Ga16Rh7Hf6 (space group Fm-3m) / r2SCAN meta-GGA / wavelength of the reflectance dip 700 nm / R at the reflectance dip 45 %
ScNiSn (space group P-62m) / r2SCAN meta-GGA / wavelength of the reflectance dip 440 nm / R at the reflectance dip 49 %
AgSnIrS3 (space group Cmcm) / r2SCAN meta-GGA / wavelength of the reflectance dip 400 nm / R at the reflectance dip 34 %
CuRhCaGe2 (space group I-4m2) / r2SCAN meta-GGA / wavelength of the reflectance dip 500 nm / R at the reflectance dip 30 %
Ca2Ge2Bi (space group Cmmm) / r²SCAN+rVV10 / wavelength of the reflectance dip 700 nm / R at the reflectance dip 34 %
TiMnSn (space group P63/mmc) / r2SCAN meta-GGA / wavelength of the reflectance dip 410 nm / R at the reflectance dip 42 %
Al6Zr2Sc (space group P6/mmm) / r2SCAN meta-GGA / wavelength of the reflectance dip 520 nm / R at the reflectance dip 46 %
ZnHgF6 (space group P-1) / r2SCAN meta-GGA / wavelength of the reflectance dip 440 nm / R at the reflectance dip 12 %
In2Pt (space group Fm-3m) / r2SCAN meta-GGA / wavelength of the reflectance dip 460 nm / R at the reflectance dip 34 %
BaRhPtGe2 (space group I-4m2) / r2SCAN meta-GGA / wavelength of the reflectance dip 460 nm / R at the reflectance dip 36 %
InCu4Ti3 (space group P4/mmm) / r2SCAN meta-GGA / wavelength of the reflectance dip 400 nm / R at the reflectance dip 36 %
Al2Zn (space group P-3m1) / r2SCAN meta-GGA / wavelength of the reflectance dip 740 nm / R at the reflectance dip 83 %